DFT results

At the r2SCAN meta-GGA level, Nb2AsS2 (R3m) shows a density of 5.63 g/cm³ and a states at Fermi level of 0.54 per eV per atom.

According to r2SCAN+rVV10, CsRbPb2Br6 (#121) has a volume of 38.8 Å³ per atom.

According to r2SCAN meta-GGA, Tl2BaW2O8 (#166) has a density-of-states mass of the electrons of 7.46 mₑ, an electron mass in the lightest direction of 1.68 mₑ, an electron mass in the heaviest direction of 3.63 mₑ, an electrons' distance to the next band at their edge of 0.51 eV, a density-of-states mass of the holes of 2.92 mₑ and a hole mass in the lightest direction of 1.19 mₑ.

According to r2SCAN+rVV10, CuTe2Br (#14) has a mean electron mass of 0.77 electron masses.

At the r2SCAN meta-GGA level, Hf2Ta3Se2 (I4/mmm) shows a root-mean-square Fermi velocity of 4.15 10⁵ m/s and a mean plasma frequency within the layers in r2SCAN of 4.54 eV.

At the r2SCAN meta-GGA level, MgNi3Be2 (#191) shows a density of 5.38 g/cm³, a cohesive energy of 4.08 eV/atom and a states at Fermi level of 0.388 per eV per atom.

According to HSE06 hybrid DFT, Cs2KLuF6 (Fm-3m) has a calculated band gap of 8.50 eV.

According to r2SCAN meta-GGA, LaScBe4C4 (#123) has an energy of formation of -0.30 eV per atom.

According to r2SCAN, for the best-conducting or the mean polarisation, Ba2Nb5O9 (#123) has a photon energy at which transitions between bands give an ε2 of 1 for the best-conducting or the mean polarisation of 0.57 eV.

At the Boltzmann equation in PET-MAD, on a structure that the potential relaxed and DFT didn't level, YCuO2 (P63/mmc) (temperature: 300) shows a share of the lattice thermal conductivity that is tunnelling between modes at 300 K by the Boltzmann equation in a learned potential of 0.0 %, a share of the heat-carrying phonons' scattering that is by four-phonon collisions at 300 K by the Boltzmann equation in a learned potential of 9 % and a free path beyond which half of the heat is carried at 300 K by the Boltzmann equation in a learned potential of 183.8 nm.

At the HSE06 hybrid DFT level, HgGaF4 (#2) shows a calculated band gap of 3.56 eV.

At the r2SCAN meta-GGA level, rock-salt YO shows a net moment of 0.00 μB per atom.

According to r2SCAN meta-GGA, ThMn2Al5 (#71) has a root-mean-square Fermi velocity of 4.79 10⁵ m/s and an excess of the majority spin's squared plasma frequency over the minority's of 4.9 eV².

At the r2SCAN meta-GGA level, Ca2Rh5B4 (Fmmm) shows a share of sunlight that a flat surface absorbs of 48 %, a plasmonic quality −ε1/ε2 at 800 nm of 0.00, a reflectance at 800 nm of 55 %, a transmittance of daylight through a film 10 nm thick of 28 % and a contrast of the reflectance between polarisations at 800 nm of 3 points.

According to r2SCAN meta-GGA, Ti2TaC3 (#194) has an energy of formation of -0.87 eV per atom.

At the GGA-PBEsol level, AgS2 (#205) shows a volume of 18.9 Å³ per atom.